At the r2SCAN level, Na2SiSe3 in No. 36 (-0.5% biaxial strain in the (001) plane) (remark: doubtful) shows an average electron effective mass of 0.75 m_0. At the PBEsol level, Fe3Cu5 in No. 10 (at 16 GPa) (remark: doubtful) shows a lattice constant a of 4.966 Å, a cell length b of 3.400 Å, a c of 4.982 Å, a theoretical density of 9.584 g/cm³, a nearest-neighbor distance averaged over all atoms of 2.408 Å and a shortest center-to-vertex distance in the Fe coordination polyhedron of 2.374 Å. At the rVV10 level, LaAu6Si2 in P4/mmm (+1.6% biaxial strain in the (001) plane) shows a density of electronic states g(E) within roughly 0.2 eV on either side of the Fermi level of 0.382 states/eV per atom. At the WC level, Pb3SnS4 in Cmmm shows a computed bandgap energy of 0.00 eV. At the SevenNet-l3i5 (machine-learned potential) level, Y4PdGa3 in No. 44 shows a mean atomic volume of 23.9 Å³/atom. According to LDA, FeB in Cmcm (+1% uniaxial strain along [010]) has a total magnetic moment per atom of 0.54 μB per atom. As measured, unstrained FeB (FeB type, Pnma) has a saturation moment per atom of 0.56 μB (bulk magnetic measurements). At the r2SCAN level, Ag3NbSeTe3 in No. 46 (Cm order with 42% unlike pairs) (remark: doubtful) shows an average electron effective mass of 1.08 m_0. According to r2SCAN+D3(BJ), TiPt2S3Se3 in No. 156 has an elastic tensor component C33 of 29.91 GPa, an elastic tensor component C44 of 19.16 GPa and a Poisson's ratio (Voigt–Reuss–Hill average) of 0.224.